According to PBEsol on r2SCAN geometries, Ru-site Mo in amorphous Ru<sub>50</sub>Zr<sub>50</sub> (averaged over sites) (remark: not checked against measurements; a learned potential made the glass; some hops differ from the host atom's; sites were chosen for an easy hop of the host's atom) has an attractive interaction energy with a neighbouring Ru vacancy (negative if repulsive) of -0.09 eV. At the PBEsol on r2SCAN geometries level, Ru-site Mo in amorphous Ru<sub>46</sub>W<sub>28</sub>N<sub>26</sub> (averaged over sites) (remark: not checked against measurements; a learned potential made the glass; only 1 site gave a value; sites were chosen for an easy hop of the host's atom) shows an attractive interaction energy with a neighbouring Ru vacancy (negative if repulsive) of 0.04 eV and a vacancy-hop activation energy relative to Ru self-diffusion (migration barrier difference minus binding energy) of -0.59 eV.